First-principles data

We ran OFR2 on Y₂AsTe (space group R-3m, No. 166) and found that its atomic volume is 26 A^3/atom.
When the Mo-Co-Rh-Al compound MoCoRh₅Al (space group Pmmm, No. 47) is calculated with r²SCAN, the lowest zone-center optical phonon frequency (negative if imaginary) is 121.5 cm^-1.
We ran B1WC on Ba4SSe3 (space group Cmmm) (-1.2% biaxial strain in the (100) plane) and found that its calculated energy gap is 2.9 eV.
When t-HfO₂ ((001) plane strained biaxially by -3.6%, remaining dimensions unchanged) is calculated with BEEF-vdW, the strain-induced change in total energy is 59.38 meV/atom and the half-trace of the in-plane stress tensor (compression negative) is -24.60 GPa.
When the Zr-Ru compound Zr₅Ru (space group Cmmm, No. 65) (in the unit cell of Nb₅Ru) is calculated with r²SCAN (remark: without LO-TO splitting), the maximum zone-center phonon frequency (no LO-TO splitting) is 263 cm^-1.
When the Nb-Pt compound Nb₄Pt (space group I4/m, No. 87) is calculated with r2SCAN+SOC, the heat of formation is -0.3 eV per atom.
When Cd3Zn2Se2Te3 (space group Imm2) (+1% biaxial strain in the (010) plane) is calculated with HSE, the lowest zone-center optical phonon frequency (negative if imaginary) is 32.06 cm^-1.
We ran GGA-PBEsol on ordered In₀.₅Ga₀.₂₅Al₀.₂₅P (space group Pm, No. 6) (uniaxial strain ∥ [010]: -3%) and found that its calculated min. direct gap is 0.853 eV.